Calculated properties

Li₃ClIBr (Cc)
functional: DFT (PBEsol)
shear modulus (Hill average): 6.34 GPa
Young's modulus (Hill average): 17.23 GPa
highest zone-centre vibration of the computed cell: 367.6 cm⁻¹
energy of mixing from Li3ClI2 and Li3ClBr2 in the Imm2 structure: 2.491 meV/atom
Poisson's ratio (Hill average): 0.359
longitudinal speed of sound in a polycrystal: 3.153 km/s

SrZrP₂O₈ (C2/m)
functional: SevenNet-l3i5 (machine-learned potential)
shear modulus (Hill average): 36.93 GPa
Young's modulus (Hill average): 92.41 GPa
Poisson's ratio (Hill average): 0.251
longitudinal speed of sound in a polycrystal: 5.639 km/s
transverse speed of sound in a polycrystal: 3.251 km/s
elastic Debye temperature: 439.6 K

InBPSb (R3m)
functional: MACE-MPA-0 (machine-learned potential)
shear modulus (Hill average): 8.62 GPa
Young's modulus (Hill average): 23.84 GPa
elastic constant C11: 58.24 GPa
elastic constant C12: 18.44 GPa
elastic constant C13: 23.50 GPa
elastic constant C33: 58.31 GPa

ReAlGe (P4/nmm)
functional: DFT (PBEsol)
shear modulus (Hill average): 156.8 GPa
Young's modulus (Hill average): 374.6 GPa
elastic constant C11: 369.5 GPa
elastic constant C12: 128.9 GPa
elastic constant C13: 111.3 GPa

Ba₅SrZn₂ (I4/mmm)
functional: PET-MAD-S 1.6 (machine-learned potential)
shear modulus (Hill average): 6.83 GPa
Young's modulus (Hill average): 17.46 GPa
highest zone-centre vibration of the computed cell: 97.64 cm⁻¹
energy of mixing from Sr3Zn and Ba3Zn in the P4/mmm structure: -7.273 meV/atom
Poisson's ratio (Hill average): 0.278
longitudinal speed of sound in a polycrystal: 2.360 km/s

Na2Pd3 (Immm)
functional: MACE-MPA-0 (machine-learned potential)
shear modulus (Hill average): 12.88 GPa
Young's modulus (Hill average): 35.19 GPa
Poisson's ratio (Hill average): 0.366
longitudinal speed of sound in a polycrystal: 3.271 km/s
transverse speed of sound in a polycrystal: 1.506 km/s
elastic Debye temperature: 182.1 K

Na3InI2Cl4 (P-1)
functional: DFT (PBEsol)
shear modulus (Hill average): 7.30 GPa
Young's modulus (Hill average): 19.42 GPa
highest zone-centre vibration of the computed cell: 231.1 cm⁻¹
energy of mixing from Na3InCl6 and Na3InI6 in the R-3 structure: 14.97 meV/atom
Poisson's ratio (Hill average): 0.330
longitudinal speed of sound in a polycrystal: 2.947 km/s

Ti2NbIr (P42/mmc)
functional: SevenNet-l3i5 (machine-learned potential)
shear modulus (Hill average): 34.47 GPa
Young's modulus (Hill average): 97.53 GPa
elastic constant C11: 220.3 GPa
elastic constant C12: 163.0 GPa
elastic constant C13: 169.0 GPa
elastic constant C33: 292.7 GPa

Zr₂Co (I4/mmm)
functional: EAM (force field)
shear modulus (Hill average): 42.63 GPa
Young's modulus (Hill average): 114.5 GPa
elastic constant C11: 150.0 GPa
elastic constant C12: 97.57 GPa
elastic constant C13: 110.8 GPa
elastic constant C33: 155.9 GPa

Rb₂Sn₂PSb (P3m1)
functional: MACE-MPA-0 (machine-learned potential)
shear modulus (Hill average): 14.46 GPa
Young's modulus (Hill average): 36.68 GPa
elastic constant C11: 45.39 GPa
elastic constant C12: 14.39 GPa
elastic constant C13: 18.15 GPa
elastic constant C33: 45.05 GPa

Mo3Ag (Pm-3n)
functional: EAM (force field)
shear modulus (Hill average): 113.5 GPa
Young's modulus (Hill average): 295.8 GPa
elastic constant C11: 440.2 GPa
elastic constant C12: 154.1 GPa
elastic constant C44: 97.21 GPa
Poisson's ratio (Hill average): 0.302

HfNb₃N₄ (Pmm2)
functional: MACE-MPA-0 (machine-learned potential)
shear modulus (Hill average): 172.6 GPa
Young's modulus (Hill average): 442.6 GPa
Poisson's ratio (Hill average): 0.282
longitudinal speed of sound in a polycrystal: 7.663 km/s
transverse speed of sound in a polycrystal: 4.220 km/s
elastic Debye temperature: 629.8 K

Na₂Au₂Ba₂TeSe₃ (P1)
functional: PET-OMat-S (machine-learned potential)
shear modulus (Hill average): 9.71 GPa
Young's modulus (Hill average): 25.89 GPa
highest zone-centre vibration of the computed cell: 223.5 cm⁻¹
energy of mixing from NaAuBaSe2 and NaAuBaTe2 in the P2/c structure: 5.062 meV/atom
Poisson's ratio (Hill average): 0.333
longitudinal speed of sound in a polycrystal: 2.647 km/s

LiInTe₂ (R3̄m)
functional: PET-MAD-S 1.6 (machine-learned potential)
shear modulus (Hill average): 23.47 GPa
Young's modulus (Hill average): 57.18 GPa
elastic constant C11: 69.09 GPa
elastic constant C12: 22.17 GPa
elastic constant C13: 17.18 GPa
elastic constant C33: 55.74 GPa

AgHg₂ScSe₃S (Cm)
functional: DFT (PBEsol)
shear modulus (Hill average): 10.35 GPa
Young's modulus (Hill average): 29.18 GPa
Poisson's ratio (Hill average): 0.410
longitudinal speed of sound in a polycrystal: 3.254 km/s
transverse speed of sound in a polycrystal: 1.273 km/s

PbV₂O₆ (P3̄1m)
functional: DFT (PBEsol)
shear modulus (Hill average): 38.76 GPa
Young's modulus (Hill average): 103.6 GPa
elastic constant C11: 223.7 GPa
elastic constant C12: 122.4 GPa
elastic constant C13: 58.31 GPa

BaGe₂Te₃ (P3̄m1)
functional: PET-OMAD-S (machine-learned potential)
shear modulus (Hill average): 23.94 GPa
Young's modulus (Hill average): 60.06 GPa
elastic constant C11: 68.05 GPa
elastic constant C12: 14.89 GPa
elastic constant C13: 35.09 GPa
elastic constant C33: 64.78 GPa

AuMg₃Zn₂ (Amm2)
functional: PET-OMat-S (machine-learned potential)
shear modulus (Hill average): 26.64 GPa
Young's modulus (Hill average): 69.58 GPa
Poisson's ratio (Hill average): 0.306
longitudinal speed of sound in a polycrystal: 3.904 km/s
transverse speed of sound in a polycrystal: 2.064 km/s
elastic Debye temperature: 263.4 K

Mg₄Zn₃O₇ (I4/mmm)
functional: PET-OMAD-S (machine-learned potential)
shear modulus (Hill average): 100.8 GPa
Young's modulus (Hill average): 252.9 GPa
elastic constant C11: 322.8 GPa
elastic constant C12: 69.89 GPa
elastic constant C13: 121.8 GPa
elastic constant C33: 273.1 GPa

Hg₃Zn₃Se₄Te₂ (Cm)
functional: DFT (PBEsol)
shear modulus (Hill average): 18.35 GPa
Young's modulus (Hill average): 49.24 GPa
Poisson's ratio (Hill average): 0.342
longitudinal speed of sound in a polycrystal: 3.320 km/s
transverse speed of sound in a polycrystal: 1.627 km/s
elastic Debye temperature: 180.6 K

In₄P₃Sb (Amm2)
functional: DFT (PBEsol)
shear modulus (Hill average): 27.51 GPa
Young's modulus (Hill average): 71.32 GPa
Poisson's ratio (Hill average): 0.296
Vickers hardness (empirical estimate): 4.154 GPa
longitudinal speed of sound in a polycrystal: 4.326 km/s
transverse speed of sound in a polycrystal: 2.328 km/s

SrCaNI (P6₃mc)
functional: PET-OMAD-S (machine-learned potential)
shear modulus (Hill average): 30.16 GPa
Young's modulus (Hill average): 75.07 GPa
elastic constant C11: 97.46 GPa
elastic constant C12: 33.94 GPa
elastic constant C13: 22.09 GPa
elastic constant C33: 91.41 GPa

Ta₄Nb₄Ni₃Pd (I4mm)
functional: MACE-MPA-0 (machine-learned potential)
shear modulus (Hill average): 69.76 GPa
Young's modulus (Hill average): 186.8 GPa
highest zone-centre vibration of the computed cell: 217.2 cm⁻¹
energy of mixing from TaNbPd and TaNbNi in the P4/nmm structure: 18.00 meV/atom
Poisson's ratio (Hill average): 0.339
longitudinal speed of sound in a polycrystal: 4.911 km/s

Au7Ga (Fm-3m)
functional: PET-OMat-S (machine-learned potential)
shear modulus (Hill average): 7.38 GPa
Young's modulus (Hill average): 21.70 GPa
elastic constant C11: 127.8 GPa
elastic constant C12: 121.3 GPa
elastic constant C44: 12.57 GPa
Poisson's ratio (Hill average): 0.471

CsMgAuSe₂ (Cmme)
functional: PET-OMat-S (machine-learned potential)
shear modulus (Hill average): 7.41 GPa
Young's modulus (Hill average): 19.44 GPa
Poisson's ratio (Hill average): 0.311
longitudinal speed of sound in a polycrystal: 2.232 km/s
transverse speed of sound in a polycrystal: 1.169 km/s
elastic Debye temperature: 123.5 K

MnSnAl (P42/mmc)
functional: SevenNet-l3i5 (machine-learned potential)
shear modulus (Hill average): 35.83 GPa
Young's modulus (Hill average): 93.17 GPa
elastic constant C11: 151.5 GPa
elastic constant C12: 31.88 GPa
elastic constant C13: 45.52 GPa
elastic constant C33: 151.1 GPa

Mg3LaAl8 (P3m1)
functional: MACE-MPA-0 (machine-learned potential)
shear modulus (Hill average): 23.24 GPa
Young's modulus (Hill average): 62.17 GPa
elastic constant C11: 90.34 GPa
elastic constant C12: 48.24 GPa
elastic constant C13: 47.09 GPa
elastic constant C33: 110.7 GPa

Zr₂NbMoN₄ (Pmm2)
functional: PET-OMat-S (machine-learned potential)
shear modulus (Hill average): 135.8 GPa
Young's modulus (Hill average): 348.2 GPa
Poisson's ratio (Hill average): 0.282
longitudinal speed of sound in a polycrystal: 7.537 km/s
transverse speed of sound in a polycrystal: 4.151 km/s
elastic Debye temperature: 614.6 K

Mo₄WRu (P4/mmm)
functional: MACE-MPA-0 (machine-learned potential)
shear modulus (Hill average): 82.94 GPa
Young's modulus (Hill average): 227.1 GPa
elastic constant C11: 387.2 GPa
elastic constant C12: 249.8 GPa
elastic constant C13: 236.6 GPa
elastic constant C33: 383.3 GPa

Rb3Ag2I5 (Immm)
functional: SevenNet-l3i5+D3(BJ) (machine-learned potential)
shear modulus (Hill average): 6.00 GPa
Young's modulus (Hill average): 16.01 GPa
Poisson's ratio (Hill average): 0.334
longitudinal speed of sound in a polycrystal: 2.238 km/s
transverse speed of sound in a polycrystal: 1.117 km/s
elastic Debye temperature: 110.8 K

CuAu₃I₄ (P4̄3m)
functional: DFT (PBEsol)
shear modulus (Hill average): 8.34 GPa
Young's modulus (Hill average): 23.62 GPa
highest zone-centre vibration of the computed cell: 141.4 cm⁻¹
energy of mixing from CuI and AuI in the F-43m structure: 4.833 meV/atom
Poisson's ratio (Hill average): 0.415
longitudinal speed of sound in a polycrystal: 2.712 km/s

Sr₆Si₂N (Fm3̄m)
functional: PET-OMAD-S (machine-learned potential)
shear modulus (Hill average): 27.29 GPa
Young's modulus (Hill average): 63.24 GPa
elastic constant C11: 64.89 GPa
elastic constant C12: 13.89 GPa
elastic constant C44: 28.55 GPa
Poisson's ratio (Hill average): 0.159